formula & symmetry & theory & calculated maximum gap around the Fermi energy [eV] & calculated E$_{LUMO}$ − E$_{HOMO}$ [eV] \\
\hline
AlGaN2 & P3m1 & HSE06@PBE & 4.115 & 4.115 \\